## monoclinic AuScSnTe₃ [No. 11]
r2SCAN+rVV10 results
electron density of states mass: 0.91 m_e
effective density of conduction states at 300 K: 2.2e+19 per cm³
distance to the next conduction band: 0.44 eV
hole mass: 0.29 m_e
hole density of states mass: 1.2 m_e
effective density of valence states at 300 K: 3.2e+19 per cm³

## LaV6Sn6 [P6/mmm]
DFT (r2SCAN) results
states at Fermi level with spin-orbit coupling: 0.53 per eV per atom